Computed values

[RPBE-D3//r2SCAN+rVV10] O₂(ads) on a-SiO₂, Si-CH₃ site density 4.1 /nm², coverage 0.69 per nm², reacted: CH3O2 (with CH3 from the surface, on Si) (remark: not checked against measurements; one small patch, and a learned potential made the glass; other products may be lower): energy of reactive adsorption from the gas phase, negative for exothermic adsorption = -1.33 eV
[rev-vdW-DF2//r2SCAN+rVV10] NO adsorbed on H-terminated Si(100)-(2×1) with one H per dimer atom, coverage 0.85 per nm², reacted: its N on 2 Si, inserted into a surface bond, and in the surface 1 Si-Si bond opened (remark: not checked against measurements; other products may be lower): energy of reactive adsorption from the gas phase, negative for exothermic adsorption = -1.40 eV
[HSE06-D3//r2SCAN+rVV10] SiMe3Cl adsorbed on hydroxylated monoclinic HfO2(-111), with 2.3 terminal OH and 2.3 bridging OH per nm², coverage 0.76 per nm², reacted: split into SiC3H9 (on O) and Cl (on Hf), 1 Si-Cl bond opened (remark: not checked against measurements; other products may be lower): energy of reactive adsorption from the gas phase, negative for exothermic adsorption = -2.00 eV